DFT results

| formula | space group | case | method | remark | result |
|---|---|---|---|---|---|
| VIrGa | - | (10-10) surface slab, slab thickness of about 12 Å, surface indexed in the ordered cell | PBEsol+DMFT | - | largest long-lived d-shell local moment in the paramagnetic state 0.820 μB; largest equal-time local magnetic moment of any d shell 2.087 μB; mass enhancement m*/m 1.430 |
| ordered WSe1.5Te0.5 | - | S atom occupying a Se lattice site (site 1 of 3) in a sheet, doped with 16.7% sulfur | DFT (LDA) | doubtful | VBM depth below vacuum 5.39 eV |
| (101)-oriented TaSn2 surface | I4/mcm | 6.5-Å-thick slab | optB88-vdW | doubtful: the cells may differ in a second way, such as a distortion that only some of them made, so their differences needn't come from the stated change | work function Φ 4.42 eV |
| Sc3AsSeS | Imm2 | - | hybrid DFT (HSE06) | - | theoretical band gap Eg 0.00 eV |
| NbWMo2Se8 | Cm | neutral vacant Se site (site 4 of 8), 24-atom supercell | HSE12s | - | N(E) within ~0.4 eV of EF 0.275 states/eV per atom |
| VTe3 | P21/m | - | SevenNet-l3i5 (machine-learned potential) | doubtful: it includes the strain energy of another functional's geometry | formation energy -0.20 eV/atom |
| V2OF4 | P-1 | - | DFT-PBEsol | doubtful: it relaxed to a cell whose proportions differ from the given one's by over 8% | maximum local spin moment 1.530 μB |
| Ni11SbGe4S16 | I-4m2 | - | hybrid DFT (HSE06) | - | N(E) within ~0.4 eV of EF 0.525 states/eV per atom |